DFT results

With DFT (r2SCAN), we obtain for monoclinic ordered Ga$_{0.25}$Al$_{0.75}$N (Cm, no. 8) (P3m1 site ordering) an E$_{rel}$ (reference: Pm ordering, 38% unlike pairs) of 1.941 meV atom⁻¹.

Calculations on Ga3AlN4 (Pm) (Pm order with 42% unlike pairs) with DFT (r2SCAN) (remark: doubtful: it includes the strain energy of another functional's geometry) yield an E$_{rel}$ (reference: Pm ordering, 38% unlike pairs) of -0.427 meV atom⁻¹.